Q: What does a collision-limit estimate on ωB97M(2)//PBE0-D3(BJ) give for the gas-phase reaction BH2(NH2) → BH2 + NH2 (remark: not checked against measurements)?
A: The log10 of an upper bound on the high-pressure rate constant in s⁻¹ (200 °C) is -47.4, the log10 of an upper bound on the high-pressure rate constant in s⁻¹ (300 °C) is -35.9 and the log10 of an upper bound on the high-pressure rate constant in s⁻¹ (400 °C) is -27.8.

Task: estimate the B2GP-PLYP-D3(BJ)//ωB97X-D3(BJ) result for the gas-phase dissociative ionization e⁻ + CF3C≡CH → CF3 + C2H⁺ + 2 e⁻ (parent molecule: 3,3,3-trifluoropropyne) (remark: this method's mean absolute error is over its lab check's limit).
Answer: thermochemical threshold energy at 0 K 16.88 eV

Q: What does rev-vdW-DF2//r2SCAN+rVV10 give for the reaction Ru(tmm)(CO)3 → Ru(tmm)(CO)3* (between the inhibitors; Ru(tmm)(CO)3 = tricarbonyl(trimethylenemethane)ruthenium) at a full inhibitor layer of butylamine (bound by BuNH2 → C4H10N* + ½ H2; 2.5 per nm²) on Ru (0001), bare (lateral cell area: 1.57 nm²) (remark: not checked against measurements; the inhibitors move aside, over an unknown barrier)?
A: The reaction energy (from the separated reactants to the adsorbed products) is -2.47 eV.

Task: estimate the B2GP-PLYP-D3(BJ)//ωB97X-D3(BJ) result for the gas-phase dissociative ionization e⁻ + CF3OH → CF3O + H⁺ + 2 e⁻ (parent molecule: trifluoromethanol) (remark: this method's mean absolute error is over its lab check's limit).
Answer: thermochemical threshold energy at 0 K 18.54 eV

Task: estimate the HSE06 result for the point defect H_{i} in zinc-blende GaAs (space group F-43m, no. 216) (defect charge 0, electron spin 1/2, point symmetry close to C_3v) (remark: this charge is never the stable one).
Answer: net spin on all the As atoms 0.56 electrons, net spin on all the Ga atoms 0.29 electrons and net spin on all the H atoms 0.14 electrons

Task: estimate the r2SCAN+rVV10 result for the reaction O-H* + O-SiH2Cl* → (O)2SiH2* + HCl (later ligand exchange; following O-H* + SiH2Cl2 → O-SiH2Cl* + HCl; the grafted Si is bonded to one O of the surface) on Si(100)-(2×1):OH,H with one OH and one H per dimer and the OH groups aligned along one side of the row (1.18 nm² slab cell) (remark: not checked against measurements).
Answer: reaction energy (to the separated products) 0.54 eV, reaction energy (to the adsorbed products, before desorption) 0.27 eV and desorption energy of the gaseous product 0.28 eV

Q: What does LAK on r2SCAN geometries give for an O atom (bonded to 1 In, 1 Ga and 1 Zn at 1.83 to 2.13 Å) in amorphous InGaZnO4 of low density (5.24 g/cm³) (defect-free, quenched sample 6) (remark: such values missed their lab check; a learned potential made the glass)?
A: The quadrupole coupling C_Q of ¹⁷O is 4.93 MHz.

Q: What does transition-state theory on ωB97M(2)//PBE0-D3(BJ) give for the gas-phase reaction Sc(OMe)3 → ScH(OMe)2 + HCHO (remark: not checked against measurements; the saddle lies below the separated products)?
A: The log10 of the high-pressure rate constant in s⁻¹ (200 °C) is -11.6, the log10 of the high-pressure rate constant in s⁻¹ (300 °C) is -6.4 and the log10 of the high-pressure rate constant in s⁻¹ (400 °C) is -2.8.